Simulation summary

Crystal, Space group, Case, Method, Remark, Result
Co3Ga2Ge (cobalt gallium germanide), #65, "(110)-oriented surface, Ga termination above Co and Ge", DFT-r2SCAN, -, work function φ 4.37 eV
LiTlHPO3, C2, "H vacancy, in equilibrium with the phases into which the crystal would decompose", r²SCAN+rVV10 with HSE06 band edges, -, formation energy at the VBM for charge state +1 -1.47 eV; formation energy at the VBM for charge state 0 1.65 eV; formation energy at the VBM for charge state -1 4.55 eV; formation energy at the VBM for charge state -2 9.36 eV; formation energy at the VBM for charge state -3 14.29 eV
Zn0.371Cd0.629Se, #216, chemically disordered alloy, r²SCAN+rVV10, -, formation energy per atom -0.75 eV atom⁻¹
ordered Mg0.25Cd0.75O, #47, "In incorporated on the Cd sublattice, Wyckoff position 2t at (0.5, 0.5, 0.24), under the most favourable growth conditions", r²SCAN with HSE06 band edges, "further charges may be stable; Its formation energy is below zero at every Fermi level, so either the crystal takes up this defect in bulk, or a competing phase that would limit it isn't listed", defect formation energy with EF halfway between the VBM and CBM -1.47 eV